D019 PtCo3 (space group P63/mmc), neutral Pt monovacancy, 24 atoms per supercell / DFT (LDA) / density of states within about 0.4 eV of the Fermi level 1.078 states/eV per atom / spin polarisation near the Fermi level -55.65 % / net spin moment of the cell 32.56 μB / largest spin moment on one atom 1.742 μB
Ta3Nb8 intermetallic (space group C2/m) / SCAN+rVV10 / density of states within about 0.4 eV of the Fermi level 1.367 states/eV per atom
uranium chromium carbide (UCrC2) (space group Pnma), B atom occupying a C lattice site (6-fold site), 1 in every 16 substituted / SOGGA / density of states within about 0.4 eV of the Fermi level 1.014 states/eV per atom
palladium silver oxide (Pd4AgO8) (space group C2/m) / r²SCAN+D3(BJ) / density of states within about 0.4 eV of the Fermi level 0.520 states/eV per atom